PBEsol run on Rb2CdCl2Br2 (I4/mmm) finished: bulk modulus = 20 GPa
r²SCAN+D4 run on Cs2RbOCl (Cmcm), point defect F_O, 1 in 6 (remark: doubtful: the moment doesn't fit the electron count, so bands are partly filled on this k-mesh) finished: net μ_spin per cell = 0.747 μB, largest atomic spin magnetic moment = 0.008 μB
PBEsol run on ZnAl2SiAs4 (I-42m) finished: harmonic average of the effective mass of holes over crystal directions = 0.209 m0, Voigt–Reuss–Hill shear modulus = 41.29 GPa, Young's modulus E in the Hill approximation = 104.4 GPa, elastic stiffness constant C11 = 111.2 GPa, elastic stiffness constant C12 = 54.02 GPa, elastic stiffness constant C13 = 55.39 GPa
HISS run on Fe2Ge (I4/mmm), (001) surface, 11.6 Å film finished: D(E) averaged from about 0.2 eV below to about 0.2 eV above EF = 0.250 states/eV per atom, spin polarization near the Fermi level = -29.07 %, largest atomic spin magnetic moment = 3.076 μB